We ran a dielectric-dependent hybrid with spin–orbit coupling on the junction between CaSnxGe1−xO3 (x = 0.75) and PbTiO3, pseudomorphic on CaTiO3(001) (remark: this method failed a lab check: barrier for electrons) and found that its ΔE_c (second layer relative to the first layer) is -0.791 eV.
When the junction between In0.5Al0.1875Ga0.3125As and InxAl1−xP (x = 0.8125), pseudomorphic on InP(001) is calculated with HSE06 with spin–orbit coupling, the ΔE_c (second layer relative to the first layer) is 0.356 eV, the ΔE_v (first layer relative to the second layer) is 0.389 eV, the theoretical bandgap of the first layer is 0.931 eV and the theoretical bandgap of the second layer is 1.68 eV.
We ran HSE06 with spin–orbit coupling on InAs/AlSb on In0.875Al0.125As(001) and found that its ΔE_c (second layer relative to the first layer) is 1.28 eV, its ΔE_v (first layer relative to the second layer) is -0.252 eV, its theoretical bandgap of the first layer is 0.308 eV and its theoretical bandgap of the second layer is 1.33 eV. Measurements on the interface of AlSb with InAs find a conduction band offset of 1.3 eV (AlSb's edge is the higher). Measurements on the interface of InAs with AlSb find a valence band offset of 0.11 eV (AlSb's edge is the higher, 300 K).
When the junction between InxGa1−xAs (x = 0.5) and Al0.375Ga0.625As0.6875Sb0.3125, pseudomorphic on AlAs(001) is calculated with HSE06 with spin–orbit coupling, the ΔE_c (second layer relative to the first layer) is 0.698 eV, the ΔE_v (first layer relative to the second layer) is -0.112 eV, the theoretical bandgap of the first layer is 0.767 eV and the theoretical bandgap of the second layer is 1.35 eV.
We ran HSE06 with spin–orbit coupling on AlAs0.25Sb0.75/In0.3125Al0.6875As0.375Sb0.625 on InP(001) and found that its ΔE_c (second layer relative to the first layer) is 0.108 eV, its ΔE_v (first layer relative to the second layer) is -0.197 eV, its theoretical bandgap of the first layer is 1.26 eV and its theoretical bandgap of the second layer is 1.17 eV.
When β-Ga2O3/β-AlIn0.25Ga0.75O3 on β-Ga2O3(010) is calculated with a dielectric-dependent hybrid with spin–orbit coupling, the ΔE_c (second layer relative to the first layer) is 0.623 eV, the theoretical bandgap of the first layer is 5.04 eV and the theoretical bandgap of the second layer is 5.73 eV.
When the junction between InxGa1−xAs (x = 0.375) and AlAs, pseudomorphic on AlAs(001) is calculated with HSE06 with spin–orbit coupling, the ΔE_c (second layer relative to the first layer) is 0.460 eV, the ΔE_v (first layer relative to the second layer) is 0.719 eV, the theoretical bandgap of the first layer is 0.813 eV and the theoretical bandgap of the second layer is 1.99 eV.
When Si/Ge on Ge0.99Sn0.01(001) is calculated with HSE06 with spin–orbit coupling, the ΔE_c (second layer relative to the first layer) is 0.772 eV, the ΔE_v (first layer relative to the second layer) is -0.514 eV, the theoretical bandgap of the first layer is 0.442 eV and the theoretical bandgap of the second layer is 0.700 eV. Experimentally, the interface of Si with Ge has a conduction band offset of 0.26 eV (in size, capacitance-voltage) and a valence band offset of 0.228 eV (in size, 298 K, n-Ge on p-Si heterojunction, capacitance-voltage).
When In0.5625Al0.3125Ga0.125As/In0.5625Al0.4375As on InP(001) is calculated with HSE06 with spin–orbit coupling, the ΔE_c (second layer relative to the first layer) is 0.157 eV, the ΔE_v (first layer relative to the second layer) is 0.0674 eV, the theoretical bandgap of the first layer is 1.07 eV and the theoretical bandgap of the second layer is 1.29 eV.
When the junction between InxGa1−xAs (x = 0.625) and In0.1875Al0.8125As0.5625Sb0.4375, pseudomorphic on InP(001) is calculated with HSE06 with spin–orbit coupling, the ΔE_c (second layer relative to the first layer) is 1.03 eV, the ΔE_v (first layer relative to the second layer) is -0.0164 eV, the theoretical bandgap of the first layer is 0.536 eV and the theoretical bandgap of the second layer is 1.55 eV.
When the junction between InxGa1−xAs (x = 0.8125) and In0.0625Al0.9375As0.625Sb0.375, pseudomorphic on InAs(001) is calculated with HSE06 with spin–orbit coupling, the ΔE_c (second layer relative to the first layer) is 1.01 eV, the ΔE_v (first layer relative to the second layer) is 0.0297 eV, the theoretical bandgap of the first layer is 0.262 eV and the theoretical bandgap of the second layer is 1.30 eV.
When the junction between InxGa1−xAs (x = 0.6875) and In0.625Al0.375As0.25P0.75, pseudomorphic on InP(001) is calculated with HSE06 with spin–orbit coupling, the ΔE_c (second layer relative to the first layer) is 0.784 eV, the ΔE_v (first layer relative to the second layer) is 0.470 eV, the theoretical bandgap of the first layer is 0.477 eV and the theoretical bandgap of the second layer is 1.73 eV.